Au2PdY(100) [P4/mmm, No. 123]
functional: r2SCAN meta-GGA
surface energy σ: 0.9 J m⁻²

Mo2Mg4O9 [P-3c1, No. 165]
functional: HSE06 hybrid DFT
static dielectric constant ε0: 20

ZnHgMg2S4 [I-42m, No. 121]
functional: r2SCAN+rVV10
mass per unit volume: 4.12 g/cc
decomposition energy (negative if stable): 46 meV atom⁻¹
cohesive energy per atom: 3.40 eV/atom

GaAgTe2 [I-42d, No. 122]
functional: r2SCANh
magnetic moment per atom: 0.0 μB/atom

Al2La3(101) [Immm, No. 71]
functional: r2SCAN meta-GGA
surface energy σ: 1.0 J m⁻²

InMg2AgTe4 [I-42m, No. 121]
functional: PBEsol, with HSE06's band energies
acoustic phonon contribution to electron resistivity (to the nearest 5%): 0.00 %
electron momentum scattering time: 70 fs
μn from full matrix elements, maximum over axes: 780 cm²/Vs
n-type Seebeck coefficient magnitude predicted by that model for 10¹⁸ carriers/cm³: 240 μV K⁻¹
electron density-of-states effective mass (HSE06): 0.16 m_0
μn in the basal plane of a hexagonal, trigonal or tetragonal structure: 780 cm²/Vs

Sr3P2 [I-42d, No. 122]
functional: r2SCAN+rVV10
mass per unit volume: 3.59 g/cc
decomposition energy (negative if stable): -24 meV atom⁻¹
cohesive energy per atom: 3.86 eV/atom
measured: Sr3P2 (phase not stated): density = 2.68 g/cm³

Al3Ta2Hf2(20-21) [P6/mmm, No. 191]
functional: r2SCAN meta-GGA
work function: 3.9 eV